First-principles data

monoclinic Lu₂Mo₃O₁₂ [C2/c] / r2SCAN meta-GGA / bulk modulus 85 GPa